DFT results

## Ag1 Cl3 Li1 Tl1 (P2_1/m, #11)
r2SCAN+rVV10 results
average electron effective mass: 1.10 m₀

## Ag3 S1 Te1 (R-3, #148)
r2SCAN meta-GGA results
Ag 4d orbital occupancy per atom: 9.8
mean energy of the filled silver 4d states measured from the Fermi level: -3.97 eV
Te 5s orbital occupancy per atom: 1.9
mean energy of the filled tellurium 5s states measured from the Fermi level: -11.00 eV
Te 5p orbital occupancy per atom: 4.6
mean energy of the filled tellurium 5p states measured from the Fermi level: -2.32 eV

## In2 Pt1 Yb1 (Cmcm, #63)
r2SCAN meta-GGA results
In 5s orbital occupancy per atom: 1.0
mean energy of the filled indium 5s states measured from the Fermi level: -6.08 eV
In 5p orbital occupancy per atom: 2.1
mean energy of the filled indium 5p states measured from the Fermi level: -3.12 eV

## Ag1 Br5 Na1 Pu1 (C2/c, #15)
r2SCAN+U results
total magnetic moment per atom: 0.6 Bohr magnetons per atom